Simulation summary

According to GGA-PBEsol, Sc2PBi [P6_3/mmc, No. 194] has a density of states within about 0.2 eV of the Fermi level of 0.661 states/eV per atom.

At the HSE level, CuRu3Si2 [P4/mmm, No. 123] shows a density of states within about 0.2 eV of the Fermi level of 0.566 states/eV per atom.

At the vdW-DF-cx level, Ta2NbMoC3 [R3m] shows a density of states within about 0.2 eV of the Fermi level of 0.444 states/eV per atom.

According to HISS, Ru2Ni [P-3m1] has a density of states within about 0.2 eV of the Fermi level of 0.879 states/eV per atom and a mean Fermi velocity of 5.556 10⁵ m/s.

At the r2SCAN-L level, RuZr2 [P-3m1, No. 164] shows a density of states within about 0.2 eV of the Fermi level of 1.207 states/eV per atom.

According to LAK, Pd2Nb [Immm, No. 71] (-3% biaxial strain in the (100) plane, other dimensions held) has a density of states within about 0.2 eV of the Fermi level of 0.537 states/eV per atom and a mean Fermi velocity of 5.886 10⁵ m/s.

At the r²SCAN level, HfTaNbCu [F-43m] shows a density of states within about 0.2 eV of the Fermi level of 0.795 states/eV per atom, a mean Fermi velocity of 3.583 10⁵ m/s, a Drude plasma energy (mean over directions) of 4.704 eV and a resistivity times mean free path, ρλ (mean over directions) of 9.706 10⁻¹⁶ Ω m².

According to HSE, TiNb2Ru3 [P4/mmm] has a density of states within about 0.2 eV of the Fermi level of 0.726 states/eV per atom.